Calculations on CF3 on clean W(110) (coverage 0.88 per nm², reacted: split into CF (on W) and 2 × F (on W), 2 C-F bonds opened) with r²SCAN+rVV10 (remark: this method missed its lab check; other products may be lower) yield an energy change on reactive adsorption of the gas-phase molecule (negative if exothermic) of -6.33 eV.